First-principles data

crystal & symmetry & theory & result \\
\hline
HfThN$_2$ & R$\bar{3}$m & DFT (r2SCAN) & calculated density 12.95 g/cm³; energy above the convex hull of competing phases 22 meV per atom; cohesion energy 7.27 eV/atom; total density of states (TDOS) at E$_F$ 0.26 per eV per atom \\
K2PtCl6-type K$_2$SiH$_6$ & - & r2SCAN+rVV10 & calculated density 1.64 g/cm³; energy above the convex hull of competing phases -90 meV per atom; cohesion energy 2.57 eV/atom \\
ordered PbZr$_{0.2}$Ti$_{0.8}$O$_3$ & Cmm2 & r2SCAN+rVV10 & calculated density 7.93 g/cm³; energy above the convex hull of competing phases 9 meV per atom; cohesion energy 5.99 eV/atom \\
Sn$_2$TlLa & P4/mmm & r2SCAN+rVV10 & calculated density 8.74 g/cm³; energy above the convex hull of competing phases -6 meV per atom; cohesion energy 3.97 eV/atom; total density of states (TDOS) at E$_F$ 0.37 per eV per atom \\